DFT results

* MoSnS4 (P-6m2), Ta incorporated on the Mo sublattice (Ta_{Mo}), 1 in 4: PBE+D3(BJ) lattice constant a 3.388 Å, lattice constant c 11.82 Å, mean distance from the doped site to its 6 nearest neighbours 2.482 Å, change in volume per atom 0.655 %
* HfZrTiN3 (P3m1): DFT-r2SCAN lattice constant a 3.159 Å, lattice constant c 7.691 Å
* K3Li3PAs (R3m), Te substituting for As, 1 in 4: DFT-PBEsol lattice constant a 5.912 Å, lattice constant c 21.80 Å, mean distance from the doped site to its 3 nearest neighbours 2.644 Å, change in volume per atom 2.449 %
* In2ZnS4 (I41/amd), Ga incorporated on the Zn sublattice (Ga_{Zn}), 1 in 4: DFT-PBEsol lattice constant a 7.528 Å, lattice constant c 10.56 Å, mean distance from the doped site to its 4 nearest neighbours 2.351 Å, change in volume per atom 0.901 %
* hexagonal Pd2Ge (P-62m): DFT (LDA) lattice constant a 6.630 Å, lattice constant c 3.407 Å, density 10.97 g/cm³, mean distance to the nearest neighbour 2.498 Å, mean distance from Pd to its 4 nearest neighbours 2.552 Å [observed: a = 6.712, c = 3.408 Å (Fe2P type), density 10.69 g/cm³ (Fe2P type, X-ray density)]
* AlCu2Ag2 (I4mm): DFT-PBEsol lattice constant a 2.981 Å, lattice constant c 15.90 Å, density 8.692 g/cm³, mean distance to the nearest neighbour 2.568 Å, shortest distance between two atoms 2.475 Å
* Ga3InSe2S2 (P3m1), Br incorporated on the Se sublattice (Br_{Se}) (site 1 of 2), 12.5% Br: PBE+D3(BJ) lattice constant a 3.769 Å, mean distance from the doped site to its 3 nearest neighbours 2.694 Å, change in volume per atom 1.076 %
* GaScN2 (P4/mmm): DFT-PBE lattice constant a 3.116 Å, lattice constant c 4.441 Å, density 5.496 g/cm³, mean distance to the nearest neighbour 2.203 Å, mean distance from Ga to its 6 nearest neighbours 2.209 Å
* Al3Ag (R-3m): DFT-PBEsol lattice constant a 2.873 Å, lattice constant c 27.30 Å, density 4.820 g/cm³, mean distance to the nearest neighbour 2.807 Å, shortest distance between two atoms 2.799 Å
* Nb3TiC2N2 (P3m1), Hf incorporated on the Nb sublattice (Hf_{Nb}) (site 5 of 6), 5.56% Hf: DFT-r2SCAN lattice constant a 3.003 Å, lattice constant c 22.60 Å, mean distance from the doped site to its 6 nearest neighbours 2.285 Å, change in volume per atom 0.419 %
* Ca5Ba (C2/m): DFT-r2SCAN lattice constant a 6.954 Å, lattice constant b 12.14 Å, lattice constant c 6.957 Å, density 2.014 g/cm³, mean distance to the nearest neighbour 3.965 Å, mean distance from Ba to its 12 nearest neighbours 4.050 Å
* rutile VO2: DFT (LDA) lattice constant a 4.534 Å, lattice constant c 2.723 Å, density 4.921 g/cm³, mean distance to the nearest neighbour 1.884 Å, shortest distance between two atoms 1.884 Å [observed: a = 4.54 Å (rutile, X-ray diffraction), density 4.65 g/cm³ (C4 (rutile type))]